{"formula": "WIr5", "sg": "Amm2", "xc": "PBEsol", "volume [Å³/atom]": 14.3}
{"formula": "Al₆OsReU₄", "sg": "P3̄m1", "case": "+4.5% uniaxial strain along [0001]", "xc": "r2SCAN", "net magnetic moment [μB/atom]": 0.89}
{"formula": "In₄CuNi₂", "sg": "R3̄m", "xc": "r2SCAN", "bulk modulus [GPa]": 87}
{"formula": "AlIn₅N₄P₂", "sg": "P3m1", "case": "-1% uniaxial strain along [11-20]", "xc": "PBEsol", "density of states within about 0.4 eV of the Fermi level [states/eV per atom]": 0.106, "energy relative to the unstrained cell [meV/atom]": 0.538, "uniaxial stress, positive in tension [GPa]": -0.996}
{"formula": "Pd₂KCs₃H₄", "sg": "Amm2", "case": "on the lattice of Cs3RbPd2H4", "xc": "PET-MAD-S 1.6+D3(BJ) (machine-learned potential)", "bulk modulus [GPa]": 15}
{"formula": "LaScRh2Te2", "sg": "P-4m2", "xc": "PBEsol", "formation energy [eV/atom]": -1.07}
{"formula": "Nb2WReS8", "sg": "Pmm2", "case": "Pmm2 order with 0% unlike pairs", "xc": "r²SCAN+rVV10", "lattice constant a [Å]": 3.286, "lattice constant b [Å]": 12.09, "lattice constant c [Å]": 5.617, "density [g/cm³]": 6.046, "mean distance to the nearest neighbour [Å]": 2.426}
{"formula": "Sn₂Cd₂MgTe₅", "sg": "R3̄m", "xc": "HSE06", "calculated band gap [eV]": 0.00}